Within rev-vdW-DF2, AlH(CH₃) on Al/Rh-terminated RhAl(110) with 5.9 preadsorbed Cl atoms/nm² (1.01 nm² cell) (remark: this method missed its lab check on clean surfaces; a bond is so stretched that an adsorbate may be little more than its pieces) is found to have an E_ads − E_ads(clean surface), positive if weaker of -0.02 eV.